First-principles data

cubic AsAl3N4 (space group No. 215) | LAK | density of states within about 0.2 eV of the Fermi level 0.098 states/eV per atom